Simulation summary

Calculations on C$_4$HfSiTi$_2$ (P3m1) with HISS yield a calculated band gap E$_g$ of 1.68 eV. With DFT (LDA), we obtain for a Mg-on-Li substitution in lithium oxide (LiO) (P4$_2$/mnm) (on 1 of 16 sublattice sites) (remark: doubtful: it includes the strain energy of another functional's geometry) an energy of substitution of -0.89 eV. With PET-OMat-S (machine-learned potential), we obtain for magnesium lead selenide (MgPb$_7$Se$_8$) (C2/m) a K$_0$ of 43 GPa. Calculations on a Sb-on-Te substitution in Hg$_3$Se$_2$Te (Cc) (on 1 of 6 sublattice sites) with PET-MAD-S 1.6 (machine-learned potential) yield an energy of substitution of 0.95 eV. Calculations on a neutral Si vacancy (site 1 of 6) in ordered Sn$_{0.1875}$Ge$_{0.4375}$Si$_{0.375}$ (R3m) (48-atom cell, chemical potentials of the pure elements) with DFT (LDA) (remark: doubtful: it includes the strain energy of another functional's geometry) yield a formation energy E$_f$ of 2.94 eV. With SevenNet-l3i5 (machine-learned potential), we obtain for AsIn$_4$Na$_4$P$_3$ (P1) a ΔH$_f$ of -0.34 eV/atom. With DFT-r2SCAN, we obtain for a neutral Pd-on-In antisite (next to 7 Pd and 1 Pt) in PtPd3In4 (R-3m) (32-atom cell) a density of states within about 0.4 eV of the Fermi energy of 0.339 states/eV per atom. With HSEsol, we obtain for SSbSiTe$_2$ (P1) (remark: doubtful: it includes the strain energy of another functional's geometry) a mixing enthalpy with respect to R$\bar{3}$ SiSbTe$_3$ and R$\bar{3}$ SiSbS$_3$ of 11.79 meV atom⁻¹. Calculations on Cd$_6$S$_2$Se$_3$Te (P31m) with DFT-PBEsol yield a hole eff. mass (directional harmonic avg.) of 0.234 m₀, a polycrystalline shear modulus in the Voigt-Reuss-Hill approximation of 15.42 GPa, a polycrystalline Young's modulus (Hill) of 42.14 GPa, a C11 of 74.24 GPa and a C12 of 44.71 GPa. With rSCAN, we obtain for an isolated sheet of BiSbSeTe$_2$ (R3m) (1 layer thick) an electron effective mass of 0.12 m₀. With DFT-r2SCAN, we obtain for the (100) surface of SrAu2Al2 (I4/mmm) (4.3 Å film) a surface energy σ of 1.11 J/m2. Calculations on a (1 1 0)-oriented surface of Ta$_5$Ru intermetallic (P4/mmm) (11.3 Å slab) with rev-vdW-DF2 yield a density of states within about 0.2 eV of the Fermi energy of 0.971 states/eV per atom.